Simulation summary

When tetragonal Ge25 Sn4 (space group I-4, No. 82) is calculated with r2SCAN meta-GGA, the energy of formation is 0.07 eV per atom. When orthorhombic As1 Nd1 Se1 (space group Pnma, No. 62) is calculated with r2SCAN+rVV10, the energy of formation is -1.72 eV per atom. When cubic Cu1 Ge2 (space group Fm-3m, No. 225) is calculated with r2SCAN meta-GGA, the energy of formation is 0.20 eV per atom. We ran r2SCAN+rVV10 on tetragonal Co1 Cu11 In4 S16 (space group P-4, No. 81) and found that its energy of formation is -0.48 eV per atom. We ran r2SCAN meta-GGA on monoclinic B1 N1 Sb3 (space group P2, No. 3) and found that its energy of formation is -0.53 eV per atom. We ran r2SCAN meta-GGA on KNiF5 (space group P21/c) and found that its energy of formation is -2.20 eV per atom. When trigonal O9 Te3 Tl4 (space group P3_1, No. 144) is calculated with r2SCAN meta-GGA, the energy of formation is -0.97 eV per atom. When monoclinic Ba1 O7 Pb1 V2 (space group P2_1/c, No. 14) is calculated with r2SCAN+rVV10, the energy of formation is -2.66 eV per atom. We ran DFT (PBEsol) on rhombohedral As1 Ge2 Se1 (space group R-3m, No. 166) and found that its energy of formation is -0.07 eV per atom. When cubic N1 Os1 V3 (space group Pm-3m, No. 221) is calculated with r2SCAN meta-GGA, the energy of formation is -0.63 eV per atom. When trigonal Ge3 I6 Te8 W4 (space group P312, No. 149) is calculated with r2SCAN+rVV10, the energy of formation is -0.16 eV per atom. We ran r2SCAN meta-GGA on WRu2 (space group Cmcm) and found that its energy of formation is 0.06 eV per atom. When Tl2In4GeSe8 (space group P4) is calculated with r2SCAN+rVV10, the energy of formation is -0.54 eV per atom. When tetragonal B2 S4 Zn1 (space group I-4, No. 82) is calculated with r2SCAN+rVV10, the energy of formation is -0.62 eV per atom. When monoclinic Br3 Cl9 Cs4 Sn2 (space group Cm, No. 8) is calculated with r2SCAN meta-GGA, the energy of formation is -1.68 eV per atom. When cubic manganese orthogermanate (space group Fd-3m, No. 227) is calculated with r2SCAN+U, the energy of formation is -2.00 eV per atom.